When an O atom (bonded to 2 In, 1 Ga and 1 Zn; to 1 In, 1 Ga and 2 Zn without the defect; 2.00 Å from the defect) at an O vacancy holding one H (charge +1; as H on metal; the missing O was bonded to 1 In and 2 Zn; nearest metals Zn at 1.8 Å, In at 2.2 Å, Zn at 2.3 Å, In at 2.8 Å and Ga at 3.1 Å) in amorphous InGaZnO4 generated with a cooling rate of 270 K/ps is calculated with HSE06 on r2SCAN geometries (remark: such values missed their lab check; a learned potential made the glass; includes a lasting rearrangement of the glass), the ¹⁷O quadrupole coupling C_Q (eQV_zz/h) is -2.43 MHz.